The reaction HfCpCl3 → Hf(C5H5)Cl2* + Cl* (HfCpCl3 = trichloro(cyclopentadienyl)hafnium) at a full inhibitor layer of acetic acid (bound by AcOH → C2H3O2* + ½ H2; 6.7 per nm²) on clean Cu(111) (supercell area 1.48 nm², p$_{gas}$ = 10 Pa) was studied in transition-state theory on r²SCAN+rVV10 (remark: not checked against measurements; an unconfirmed saddle; the inhibitors move aside, over an unknown barrier; with estimated vibrations), where its log10 of the prefactor of the reaction from the adsorbed state in s⁻¹ (250 °C) equals 12.7 and its log10 of the rate constant of the reaction from the adsorbed state in s⁻¹ (250 °C) equals 4.0.
The reaction AlMe3 → C3H8Al* + H* (by C-H scission; AlMe3 = trimethylaluminium) at a full inhibitor layer of butanethiol (bound by BuSH → C4H9S* + ½ H2; 6.1 per nm²) on clean W(110) (supercell area 1.48 nm², p$_{gas}$ = 10 Pa) was studied in transition-state theory on r²SCAN+rVV10 (remark: not checked against measurements; a higher saddle may lie on the way; the inhibitors move aside, over an unknown barrier; with estimated vibrations), where its log10 of the prefactor of the reaction from the adsorbed state in s⁻¹ (250 °C) equals 9.7.
The reaction O-H* + Ru(EtCp)2 → O-Ru(EtCp)* + EtCpH (Ru(EtCp)2 = bis(ethylcyclopentadienyl)ruthenium) at a full inhibitor layer of pyridine (bound by pyridine → pyridine*; 1.9 per nm²) on disordered RuO$_{2}$ adlayer on Ru(0001) with surface OH coverage of 3.8 per nm² (model of native RuOx on Ru) (supercell area 1.57 nm², p$_{gas}$ = 10 Pa) was studied in transition-state theory on r²SCAN+rVV10 (remark: not checked against measurements; an unconfirmed saddle; one patch of a glass that a learned potential made; the reference layer relaxed to a lower form; with estimated vibrations), where its log10 of the prefactor of the reaction from the adsorbed state in s⁻¹ (250 °C) equals 12.6 and its log10 of the rate constant of the reaction from the adsorbed state in s⁻¹ (250 °C) equals -3.7.
Within transition-state theory on r²SCAN+rVV10, the reaction [C2H5S]* + Hf(NMe2)4 → NMe2* + [C2H5S]Hf(NMe2)3 (Hf(NMe2)4 = tetrakis(dimethylamido)hafnium) at a full inhibitor layer of diethyl disulfide (bound by Et2S2 → 2 C2H5S*; 2.5 per nm²), less one molecule per cell, on clean Ru(0001) (supercell area 1.57 nm², p$_{gas}$ = 10 Pa) (remark: not checked against measurements; an unconfirmed saddle; with estimated vibrations) is found to have a log10 of the prefactor of the reaction from the adsorbed state in s⁻¹ (250 °C) of 13.1 and a log10 of the rate constant of the reaction from the adsorbed state in s⁻¹ (250 °C) of 2.1.